Simulation summary

HSE06 on r2SCAN geometries predicts that Si (Fd-3m, No. 227) (sheared along [110] on (001), cell otherwise free to relax) (remark: on a coarse k-mesh that may miss the band edges) has a band gap at the r2SCAN maximum stress of 0.00 eV.
r2SCAN gives Ge (Fd-3m, No. 227) (tensile axis [111], superimposed isotropic tension held at 2 GPa, remaining stresses relaxed, with the hydrostatically expanded crystal as the stress and strain reference) (remark: on a k-mesh that may miss the band edges) a calculated Eg at 12.5% strain in tension of 0.00 eV, a calculated Eg at 15% strain in tension of 0.00 eV, a calculated Eg at 16% strain in tension of 0.00 eV, a calculated Eg at 17.5% strain in tension of 0.00 eV and a calculated Eg at 20% strain in tension of 0.00 eV.
r2SCAN predicts that an ordered substitutional alloy with Sc occupying 1/2 of the Al sites in AlN (P6₃mc, No. 186) (B4 parent lattice, cell formula AlScN₂, cell symmetry P3m1, total charge 0, complete (0001) planes of Sc, [0001] tensile test under uniaxial stress conditions) (remark: on a coarse k-mesh that may miss the band edges) has a band gap at the r2SCAN peak stress (highest occupied to lowest unoccupied level, zero if the solute adds carriers) of 2.50 eV.
r2SCAN gives HfO₂ (P2₁/c, No. 14) (monoclinic baddeleyite phase, a < b < c, β = 100°, strained along the (001) normal, all other strain components zero) (remark: on a coarse k-mesh that may miss the band edges) a band gap at the r2SCAN maximum stress of 4.88 eV.